When the reaction [C4H9O3P]H* + RuO4 → [C4H9O3P]ORuO2(OH)* at a full inhibitor layer of butylphosphonic acid (bound by BuPO3H2 + OH* → PC4H10O3* + H2O; 3.4 per nm²), less one molecule per cell, on amorphous SiO$_{2}$ film surface with an areal OH density of 4.1/nm² (cell footprint 1.45 nm², gas pressure set to 10 Pa) is calculated with transition-state theory on rev-vdW-DF2//r2SCAN+rVV10 (remark: not checked against measurements; one patch of a glass that a learned potential made; the slab has a lower form; with estimated vibrations), the Arrhenius activation energy at 250 °C, relative to the adsorbed state is 0.96 eV, the log10 k$_{fwd}$ (k$_{fwd}$ in s⁻¹, adsorbed reactant) at 250 °C is 2.8, the log10(k$_{rev}$/s⁻¹) at 250 °C is -1.5 and the log10 of the reaction probability at 250 °C is -9.3.